When caesium cadmium triiodide (R-3m) is calculated with r2SCAN+rVV10, the weight loss as iodine in the first decomposition step is 20.3 %.

When Cs5AuSeI2 (P4/nmm) is calculated with r2SCAN+rVV10, the weight loss as iodine in the first decomposition step is 4.8 %.

When Cs6PtSeI2 (P4/nmm) is calculated with r2SCAN+rVV10, the weight loss as iodine in the first decomposition step is 19.2 %.